Calculated properties

Compound & Symmetry & Functional & Result & experiment \\
\hline
Lu3Th & P63/mmc & r²SCAN & formation energy E$_{f}$ of the most favorable swap defect between two different elements -0.11 eV & - \\
A15 Cr$_{3}$Ru & Pm$\bar{3}$n & PBEsol & ΔH$_{f}$ 0.08 eV atom⁻¹ & - \\
(NO2)8NbSb7F48 & Immm & HSE06 & calculated electronic band gap 5.74 eV & - \\
bismuth telluride (Bi$_{2}$Te$_{3}$) & P2$_{1}$/m & r2SCAN+rVV10 & calculated density 7.25 g/cm3; E$_{hull}$ (compound itself excluded from the hull) 34 meV/atom; crystal binding energy relative to isolated atoms 2.75 eV atom⁻¹ & Bi2Te3 (R-3m): cohesive energy 2.34 eV per atom (heats of formation); Bi2Te3 (tetradymite, R-3m): density 7.7 g/cm³ \\
C40 NbSi2 & P6222 & r2SCAN, with faces that a learned potential relaxed and DFT didn't & formation energy of a 5 nm nanoparticle from MLIP-relaxed slabs (no DFT relaxation) -0.265 eV atom⁻¹ & - \\
sodium magnesium gallium oxide (NaMg$_{6}$GaO$_{8}$) & P4/mmm & r²SCAN & elastic shear modulus 120 GPa; Young's modulus E 288 GPa & - \\
copper silicide (Cu$_{2}$Si) & Fm$\bar{3}$m & r²SCAN & magnetic moment 0.00 μB per atom & - \\
intermetallic LaAu & Cmcm & r2SCAN+rVV10 & bulk elastic modulus 74 GPa & - \\
Bi$_{8}$PtSi$_{7}$O$_{28}$ & P1 & r²SCAN & calculated electronic band gap 0.53 eV & - \\
BaZn2O3 & Cmc21 & HSE06 & calculated lowest direct bandgap 3.54 eV; bandgap calculated with spin–orbit coupling (SOC) 3.53 eV & - \\
magnesium chromium fluoride (MgCr$_{2}$F$_{12}$) & P$\bar{1}$ & r2SCAN+U+rVV10 & elastic shear modulus 20 GPa; Young's modulus E 47 GPa & - \\
rubidium lutetium tungsten oxide (RbLuW$_{2}$O$_{8}$) & P$\bar{3}$m1 & HSE06 & calculated lowest direct bandgap 6.31 eV; bandgap calculated with spin–orbit coupling (SOC) 6.12 eV & - \\